Calculated properties

Q: What does PBE0-D3(BJ)//ωB97X-D3(BJ) give for the homogeneous gas reaction in which Ir(CH2CHCH2)(CO)3 oxidatively adds SiH2Cl2 to afford Ir(CH2CHCH2)(SiH2Cl)Cl(CO)3 (remark: the same calculation in ωB97M-V missed its lab check on activation energies)?
A: The enthalpy of the singlet transition state relative to the separated reactants at 298 K is 111.7 kJ mol⁻¹.

Q: What does r²SCAN give for Si-site Ti at the coincidence heterointerface of CoSi2(111) (Si termination) with Si3N4(0001) (β phase) (most open Si site substituted (one solute per 0.49 nm²), 4:1 commensurate cells, misorientation 0°, Si3N4 strains -1.2% and -1.2%) (remark: not checked against measurements; an idealized interface, with no sites tried inside the Si3N4)?
A: The segregation energy relative to a substitutional site in bulk CoSi2 (negative = favorable segregation) is 0.04 eV.

Q: What does HSE06 ΔSCF on r2SCAN geometries give for an O atom (neighbours Ga at 1.84 Å (which has 4 O), Ga at 1.96 Å (5 O), In at 2.11 Å (5 O); 2.43 Å from the defect) at an O vacancy (charge +2; the missing O was bonded to 1 In, 1 Ga and 1 Zn; nearest metals In at 2.5 Å, Zn at 2.7 Å, Ga at 2.8 Å, Zn at 3.0 Å and In at 3.1 Å) in low-density amorphous InGaZnO4 (5.24 g/cm³) (remark: not checked against measurements; a learned potential made the glass; without the cell's charged background, about 0.2 eV higher per unit of positive charge)?
A: The O 1s chemical shift in binding energy, referenced to the average of all O sites in the defect-free film is 0.89 eV.

Q: What does r2SCAN+rVV10//rev-vdW-DF2 give for the elementary step SiClI* → SiCl* + I* on the Ni-terminated (100) surface of δ-Ni2Si (axes b < a < c) (remark: the same calculation in rev-vdW-DF2 missed its lab check; an adsorbate has partly split; the saddle has no imaginary mode on a rigid slab)?
A: The forward activation barrier from the adsorbed reactant is 0.53 eV.

Q: What does LAK on r2SCAN geometries give for an In atom (bonded to 5 O; 2.68 Å from the defect) at interstitial H (charge -1; as a hydroxyl; nearest metals In at 2.7 Å, In at 2.8 Å, In at 2.9 Å, In at 3.0 Å and In at 3.1 Å) in In2O3 in the amorphous phase (remark: such values missed their lab check, which had only other elements; a learned potential made the glass; it may ionize in a larger cell; metals trap two of the electrons, and in HSE06 such forms are almost never as stable as charge +1)?
A: The ¹¹⁵In nuclear quadrupole coupling constant (C_Q) is -270 MHz.

Q: What does r2SCAN+rVV10 give for a Cl atom (in C2H6ClSi; bonded to Si) of reacted SiMe2Cl2 (split into C2H6ClSi (on Si) and Cl (on Si)) on bare Si(100) p(2×2) surface with tilted dimers (adsorbed at an areal density of 0.85/nm²) (remark: other products may be lower)?
A: The Cl–Si bond length is 2.10 Å and the height relative to the topmost heavy atom of the surface before adsorption is 1.6 Å.

Task: estimate the HSE result for F on S's site in free-standing monolayer GaS.
Answer: charge state with the lowest formation energy at midgap E_F 1 e, upper end of the range of stable charges 1 e and lowest stable charge state -1 e

Task: estimate the DD-r2SCAN result for As_{i} migration in diamond-cubic germanium in Fd-3m (path: the lowest for long-range travel, charge 0) (remark: a rival form or path lies close; the same calculation in r2SCAN missed its lab check).
Answer: migration volume ΔV_m = ∂E_m/∂P 1.2 Å³, biaxial strain sensitivity of the activation energy for migration, (001) plane, tension positive, signed minimum over orientations -80 meV/%, biaxial strain sensitivity of the activation energy for migration, (001) plane, tension positive, signed maximum over orientations 139 meV/%, lowest (signed) strain coefficient of the migration energy among orientations, under uniaxial tension along [110] -46 meV/% and maximum strain derivative of the migration barrier over orientations, uniaxial stress along [110] (tensile strain positive) 87 meV/%